formula & case & functional & remark & per-N average adsorption energy relative to gaseous NH3 minus 3/2 gaseous H2, negative if exothermic [eV] \\
\hline
a layer of atomic N on the stepped Ir(211) surface & 5.5 N atoms/nm² & BEEF-vdW on rescaled rev-vdW-DF2 geometries & the same calculation in rev-vdW-DF2 missed its lab check on pure metals; metastable, as a structure with two adatoms bonded lies lower & 0.74 \\